| Compound | Case | Theory | Remark | Fluorine binding energy relative to the interstitial 8.4 Å inside Si0.75Ge0.25, with the Fermi level at the valence band maximum of Si0.75Ge0.25 (positive if bound) [eV] | Binding energy of F (positive for bound) referenced to the F interstitial 8.4 Å deep in Si0.75Ge0.25, EF at midgap of Si0.75Ge0.25 [eV] | F trapping energy relative to the F interstitial 8.4 Å into Si0.75Ge0.25 (positive = bound), EF = EC of Si0.75Ge0.25 [eV] |
|---|---|---|---|---|---|---|
| SiO2 on Si0.75Ge0.25(001) strained to the silicon lattice | Si dangling bond (backed by two Si and one Ge, a model of the Pb1 centre) with added F near the interface, located in Si0.75Ge0.25, interface 1 at a distance of 1.0 Å | r²SCAN | one site in one model; the site was built around H, so may be tight; a lower structure may be missing; not checked against measurements | 2.49 | 2.77 | 2.59 |